Computed values

[strained cells' levels (r²SCAN, without spin-orbit coupling)] MgBeSi₂As₄ [I4̄]: holes' deformation potential = 1.8 eV
[strained cells' levels (r²SCAN, without spin-orbit coupling)] Bi₃AlS₆ [Cmc2₁]: holes' deformation potential = 1.8 eV
[strained cells' levels (r²SCAN, without spin-orbit coupling)] RbAs [P2₁2₁2₁]: holes' deformation potential = 0.9 eV
[strained cells' levels (r²SCAN, without spin-orbit coupling)] Zn₂SiS₄ [I4̄], temperature: 600, bands: hse06, carriers: holes, doping: 19: holes' deformation potential = 1.6 eV
[strained cells' levels (r²SCAN, without spin-orbit coupling)] Zn₂Si₂AsP₃ [C2]: holes' deformation potential = 1.3 eV
[strained cells' levels (r²SCAN, without spin-orbit coupling)] MgZnS2 [I-42d], temperature: 600, bands: hse06, carriers: holes, doping: 19: holes' deformation potential = 1.0 eV
[strained cells' levels (r²SCAN, without spin-orbit coupling)] Cs2TeSe3 [P21/c]: holes' deformation potential = 0.3 eV
[strained cells' levels (r²SCAN, without spin-orbit coupling)] Li₂SrSiTe₄ [I4̄2m]: holes' deformation potential = 0.7 eV
[strained cells' levels (r²SCAN, without spin-orbit coupling)] RuTeSe [P2₁3]: holes' deformation potential = 0.5 eV
[strained cells' levels (r²SCAN, without spin-orbit coupling)] tetradymite-type Sb₂Te₂S, temperature: 600, bands: hse06, carriers: holes, doping: 19: holes' deformation potential = 4.9 eV
[strained cells' levels (r²SCAN, without spin-orbit coupling)] CuZn₂AlTe₄ [I4̄2m]: holes' deformation potential = 1.4 eV
[strained cells' levels (r²SCAN, without spin-orbit coupling)] ZnIn₂GeN₄ [Pc], temperature: 600, bands: hse06, carriers: holes, doping: 19: holes' deformation potential = 1.9 eV
[strained cells' levels (r²SCAN, without spin-orbit coupling)] Cu₂SiSe₃ [Cc]: holes' deformation potential = 2.1 eV
[strained cells' levels (r²SCAN, without spin-orbit coupling)] AgZn2InS4 [Pmn21], temperature: 900, bands: hse06, carriers: holes, doping: 19: holes' deformation potential = 2.1 eV
[strained cells' levels (r²SCAN, without spin-orbit coupling)] Sn2SiTe6 [C2/c]: holes' deformation potential = 2.3 eV
[strained cells' levels (r²SCAN, without spin-orbit coupling)] ZnSnSbP [Cc]: holes' deformation potential = 2.0 eV
[strained cells' levels (r²SCAN, without spin-orbit coupling)] HgIn₄P₄S [I4̄], temperature: 900, bands: hse06, carriers: holes, doping: 19: holes' deformation potential = 1.5 eV
[strained cells' levels (r²SCAN, without spin-orbit coupling)] BaSiN₂ [Cmce]: holes' deformation potential = 3.0 eV
[strained cells' levels (r²SCAN, without spin-orbit coupling)] Sr₃P₄ [Fdd2]: holes' deformation potential = 2.0 eV
[strained cells' levels (r²SCAN, without spin-orbit coupling)] BeSnP2 [I-42d]: holes' deformation potential = 2.3 eV
[strained cells' levels (r²SCAN, without spin-orbit coupling)] Sr4SbI5 [C2/m]: holes' deformation potential = 2.5 eV
[strained cells' levels (r²SCAN, without spin-orbit coupling)] chalcopyrite AgGaSe2 [I-42d], temperature: 600, bands: hse06, carriers: holes, doping: 19: holes' deformation potential = 2.6 eV
[strained cells' levels (r²SCAN, without spin-orbit coupling)] BaSn₂S₃ [P2₁/m]: holes' deformation potential = 0.7 eV
[strained cells' levels (r²SCAN, without spin-orbit coupling)] chalcopyrite ZnSiSb₂: holes' deformation potential = 2.1 eV